Simulation summary

Q: What does PBEsol give for the band of the O-H stretch of OH bonded to Ga and In (one mode per cell) at the reacting site before the step O-H* + TiCl4 → O-TiCl3* + HCl on a-InGaZnO4 (6.9 OH/nm²) (in-plane cell area of 1.2 nm²) (remark: not checked against measurements; one small patch, and a learned potential made the glass)?
A: The infrared intensity I⊥ (per cell, field perpendicular to the surface plane) is 12 km/mol.